[PBEsol ΔSCF on r2SCAN+rVV10 geometries] bare TiN(100) surface, F atom (in C5H2F5O2; bonded to C; one of 4 alike) of reacted hexafluoroacetylacetone (enol) (split into C5H2F5O2 (on Ti) and F (on Ti)), at a coverage of 0.86/nm² (remark: not checked against measurements; other products may be lower): core-level F 1s binding-energy shift (relative to F bonded to C in gaseous Hhfac, 1.32 Å from its heavy neighbour, after adding the adsorbate-free surface's work function) = -2.67 eV
[PBEsol ΔSCF on r2SCAN+rVV10 geometries] clean W(110), F atom (bonded to 3 W of the surface; one of 2 alike) of reacted SF6 (split into FS (on W) and 5 × F (on W)), at a coverage of 0.88/nm² (remark: not checked against measurements; other products may be lower): core-level F 1s binding-energy shift (relative to F bonded to S in gaseous SF6, after adding the adsorbate-free surface's work function) = -5.15 eV
[PBEsol ΔSCF on r2SCAN+rVV10 geometries] amorphous SiO2 bearing 4.1 OH groups per square nanometer, F atom (bonded to Si of the surface) of reacted F2 (split into F (on Si) and FHO (with OH from the slab, with no bond to the surface)), at a coverage of 0.69/nm² (remark: not checked against measurements; one small patch, and a learned potential made the glass; the surface is metastable, as it has a lower form; other products may be lower): core-level F 1s binding-energy shift (relative to F bonded to F in gaseous F2) = -4.46 eV
[PBEsol ΔSCF on r2SCAN+rVV10 geometries] bare Cu(111), F atom (bonded to Ta; F-Ta 1.88 Å; one of 4 alike) of intact adsorbed TaF5, coverage 1.14 per nm² (remark: not checked against measurements): core-level F 1s binding-energy shift (relative to F bonded to Ta in gaseous TaF5, 1.84 Å from its heavy neighbour, after adding the adsorbate-free surface's work function) = -3.74 eV
[r2SCAN ΔSCF] 4H-carborundum, F in an interstitial position neighboring Cl at the C position, 4H polytype, charge +2, on the C site with 4 Si at 1.89 Å, atom: F with 3 Si at 1.82 to 2.16 Å, 1 Cl at 2.25 Å and 4 C at 2.31 to 2.35 Å, part of the defect (remark: such values missed their lab check, which had only other elements): core-level F 1s binding-energy shift (relative to F on C's site at charge +1) = -0.87 eV, initial-state part of the F 1s shift (relative to F on C's site at charge +1) = -0.90 eV, final-state (screening) part of the F 1s shift (relative to F on C's site at charge +1) = 0.03 eV
[HSE06 ΔSCF on r2SCAN+rVV10 geometries] amorphous Al2O3 bearing 7.2 fluorine atoms per square nanometer, F atom (in F6Mo; bonded to Mo, and to Al of the surface; one of 4 alike) of reacted MoF6 (turned into F6MoO (with O from the slab, on Al)), at a coverage of 0.90/nm² (remark: not checked against measurements; one small patch, and a learned potential made the glass; the surface is metastable, as it has a lower form; other products may be lower): core-level F 1s binding-energy shift (relative to F bonded to Mo in gaseous MoF6) = -0.57 eV
[PBEsol ΔSCF on r2SCAN+rVV10 geometries] bare Rh(111), F atom (bonded to C; F-C 1.35 Å; one of 4 alike) of intact adsorbed hexafluorobutadiene, coverage 1.01 per nm² (remark: not checked against measurements): core-level F 1s binding-energy shift (relative to F bonded to C in gaseous C4F6, 1.31 Å from its heavy neighbour, after adding the adsorbate-free surface's work function) = -4.04 eV
[r2SCAN ΔSCF on r2SCAN+rVV10 geometries] (2×2)-O_fcc/Ir(111) at θ_O = 0.25, F atom (bonded to Ir of the surface; F-surface Ir 2.00 Å; one of 2 alike) of reacted NF3 (split into NO (with O from the slab, with no bond to the surface) and 3 × F (on Ir)), at a coverage of 0.98/nm² (remark: not checked against measurements; other products may be lower): core-level F 1s binding-energy shift (relative to F bonded to N in gaseous NF3, after adding the adsorbate-free surface's work function) = -6.76 eV, initial-state part of the F 1s shift (relative to F bonded to N in gaseous NF3, after adding the adsorbate-free surface's work function) = -2.57 eV, final-state (screening) part of the F 1s shift (relative to F bonded to N in gaseous NF3, after adding the adsorbate-free surface's work function) = -4.19 eV
[RPBE ΔSCF on r2SCAN+rVV10 geometries] bare NiAl(110) surface, F atom (bonded to 2 Al of the surface; one of 2 alike) of reacted XeF2 (split into Xe (with no bond to the surface) and 2 × F (on Al)), at a coverage of 1.08/nm² (remark: not checked against measurements; other products may be lower): core-level F 1s binding-energy shift (relative to F bonded to Xe in gaseous XeF2, after adding the adsorbate-free surface's work function) = -1.78 eV
[HSE06 ΔSCF on r2SCAN+rVV10 geometries] bare a-InGaZnO4 surface, F atom (bonded to 2 Zn of the surface) of reacted F2 (split into F (on Ga and Zn) and F (on Zn)), at a coverage of 0.86/nm² (remark: not checked against measurements; one small patch, and a learned potential made the glass; other products may be lower): core-level F 1s binding-energy shift (relative to F bonded to F in gaseous F2) = -6.60 eV
[r2SCAN ΔSCF on r2SCAN+rVV10 geometries] bare MgO(100) surface, F atom (bonded to Mg of the surface; accepting an H bond from O) of reacted HF (split into F (on Mg) and H (on O)), at a coverage of 0.71/nm² (remark: not checked against measurements; other products may be lower): core-level F 1s binding-energy shift (relative to F bonded to H in gaseous HF) = -6.39 eV, initial-state part of the F 1s shift (relative to F bonded to H in gaseous HF) = -3.51 eV, final-state (screening) part of the F 1s shift (relative to F bonded to H in gaseous HF) = -2.88 eV
[r2SCAN ΔSCF on r2SCAN+rVV10 geometries] bare Si(100) in the p(2×2) buckled-dimer reconstruction, F atom (in F3S; bonded to S; F-S 1.61 Å) of reacted SF6 (split into F3S (on Si) and 3 × F (on Si)), at a coverage of 0.85/nm² (remark: not checked against measurements; other products may be lower; less sure, as electrons probably drifted into a level that the hole pulls down): core-level F 1s binding-energy shift (relative to F bonded to S in gaseous SF6) = -3.61 eV, final-state (screening) part of the F 1s shift (relative to F bonded to S in gaseous SF6) = -3.08 eV
[r2SCAN ΔSCF on r2SCAN+rVV10 geometries] clean Ru(0001), F atom (bonded to 3 Ru of the surface) of adsorbed atomic F, at a coverage of 0.99/nm² (remark: not checked against measurements): core-level F 1s binding-energy shift (relative to F bonded to H in gaseous HF, after adding the adsorbate-free surface's work function) = -6.11 eV, initial-state part of the F 1s shift (relative to F bonded to H in gaseous HF, after adding the adsorbate-free surface's work function) = -0.06 eV, final-state (screening) part of the F 1s shift (relative to F bonded to H in gaseous HF, after adding the adsorbate-free surface's work function) = -6.05 eV
[HSE06 ΔSCF on r2SCAN+rVV10 geometries] amorphous HfO2 with 6.7 OH per nm², F atom (bonded to W) of intact adsorbed WF6, coverage 0.84 per nm² (remark: not checked against measurements; one small patch, and a learned potential made the glass; partly dissociated, with a bond stretched by over 18%; a bond of the surface opens): core-level F 1s binding-energy shift (relative to F bonded to W in gaseous WF6) = -4.31 eV
[HSE06 ΔSCF on r2SCAN geometries] monoclinic zirconium(IV) oxide [No. 14], F in an interstitial position, charge -1, atom: F with 3 Zr at 2.18 to 2.44 Å and 6 O at 2.28 to 2.62 Å, part of the defect (remark: such values missed their lab check, which had only other elements): core-level F 1s binding-energy shift (relative to F on O's site at charge +1) = -2.03 eV
[HSE06 ΔSCF on r2SCAN geometries] wurtzite GaN [P63mc], F on N's site next to Ge on Ga's site, charge +1, atom: F with 3 Ga at 2.01 to 2.05 Å and 2 N at 2.60 Å, part of the defect (remark: such values missed their lab check, which had only other elements): core-level F 1s binding-energy shift (relative to F on N's site at charge +2) = -1.18 eV